compound & case & functional & result \\
\hline
[In(C10H12N2O8)(OH)]²⁻ in aqueous solution & capped trigonal prismatic, singlet, ligand bound by 2 amine N and 4 carboxyl O; ligand, in any protonation state: ethylenediaminetetraacetate & B3LYP-D4/C-PCM with 12 explicit outer waters & avg. d(In–O_carboxyl) 2.263 Å; average distance from indium to the coordinated amino nitrogen 2.422 Å; In–O(H) bond length (avg.) 2.118 Å; number of solute–H···OH₂ hydrogen bonds to the outer waters 0.00; n_HB accepted from outer-shell waters 10 \\
aqueous [In(C3H6NO2)(H2O)4]²⁺ & octahedral, singlet, ligand bound by 1 amine N and 1 carboxyl O; ligand, in any protonation state: L-alaninate & B3LYP-D4/C-PCM with 12 explicit outer waters & avg. d(In–O_carboxyl) 2.177 Å; average distance from indium to the coordinated amino nitrogen 2.244 Å; average indium–water bond length 2.215 Å; number of solute–H···OH₂ hydrogen bonds to the outer waters 10; n_HB accepted from outer-shell waters 1 \\
[In(C2H3O2)(H2O)5]2+ in water & capped trigonal prismatic, singlet, ligand bound by 2 carboxyl O; ligand, in any protonation state: acetate & B3LYP-D4/C-PCM with 12 explicit outer waters & avg. d(In–O_carboxyl) 2.327 Å; average indium–water bond length 2.234 Å; number of solute–H···OH₂ hydrogen bonds to the outer waters 10; n_HB accepted from outer-shell waters 2 \\
[In(C2O4)3]³⁻(aq) & octahedral, singlet, ligand bound by 6 carboxyl O; ligand, in any protonation state: oxalate & B3LYP-D4/C-PCM with 12 explicit outer waters & avg. d(In–O_carboxyl) 2.182 Å; number of solute–H···OH₂ hydrogen bonds to the outer waters 0.00; n_HB accepted from outer-shell waters 10 \\